First-principles data

monoclinic HLiSe in Cc, monoclinic by PET-OMat-S (machine-learned potential) => lowest zone-center optical phonon frequency (negative if imaginary) 65.88 1/cm